Simulation summary

Compound, Method, Remark, Result
LaOI on SnS2, r2SCAN+rVV10 with HSE06 band edges, this method failed a lab check: barrier for holes, hole barrier from the lower sheet into the upper -0.397 eV
cubic SrMg(100) deposited on orthorhombic MoO3(100), r2SCAN+rVV10, this method failed a lab check: work of separation, work of separation 3.96 J/m²
cubic Ag(100) deposited on orthorhombic InBr(010), r2SCAN+rVV10, this method failed a lab check: work of separation, work of separation 0.761 J/m²
Ca0.5Pb0.5ZrO3/Ba0.5Pb0.5ZrO3 on PbHfO3(001), a dielectric-dependent hybrid + SOC, -, hole barrier from the first layer into the second 0.429 eV; computed first layer's gap 4.36 eV; computed second layer's gap 4.24 eV